DFT results

BaFe2GeSe6 (space group P4212, tetragonal)
functional: r2SCAN
site magnetic moment (max.): 3.49 Bohr magnetons
μ_0M_s: 0.00 T
E(lowest non-FM order) − E(FM): -455 meV per magnetic atom

Cu4SnO4 (space group P1)
functional: r2SCAN+rVV10
site magnetic moment (max.): 0.60 Bohr magnetons
μ_0M_s: 0.00 T
absolute spin polarisation at the Fermi level: 0.00 %
E(lowest non-FM order) − E(FM): -70 meV per magnetic atom

Cu2Hg2SnO5 (space group P1, triclinic)
functional: r2SCAN+rVV10
site magnetic moment (max.): 0.60 Bohr magnetons
μ_0M_s: 0.00 T
absolute spin polarisation at the Fermi level: 0.00 %

Ba2V2Se5 (space group I4/mmm, tetragonal)
functional: r2SCAN
site magnetic moment (max.): 2.02 Bohr magnetons
μ_0M_s: 0.20 T
absolute spin polarisation at the Fermi level: 1 %
E(lowest non-FM order) − E(FM): 27 meV per magnetic atom

FeOCl (space group Pmmn, orthorhombic)
functional: r2SCAN+U
site magnetic moment (max.): 3.90 Bohr magnetons
μ_0M_s: 0.00 T
E(lowest non-FM order) − E(FM): -108 meV per magnetic atom

Ca8FeBi3ON2 (space group P4/mmm)
functional: r2SCAN+rVV10
remark: the magnetic order is undecided
site magnetic moment (max.): 2.76 Bohr magnetons
μ_0M_s: 0.00 T
absolute spin polarisation at the Fermi level: 0.00 %
E(lowest non-FM order) − E(FM): 0.0 meV per magnetic atom

MnF3 (space group I41/a, tetragonal)
functional: r2SCAN+U
site magnetic moment (max.): 3.30 Bohr magnetons
μ_0M_s: 0.66 T
E(lowest non-FM order) − E(FM): 14 meV per magnetic atom
experiment: MnF3 (monoclinic, C2/c): ordered moment 4 μB (for Mn, 4.2 K)

Ca2Mg3CdNiS7 (space group R3m, rhombohedral)
functional: HSE06
remark: the magnetic order is undecided
site magnetic moment (max.): 1.61 Bohr magnetons
μ_0M_s: 0.09 T
E(lowest non-FM order) − E(FM): 0.0 meV per magnetic atom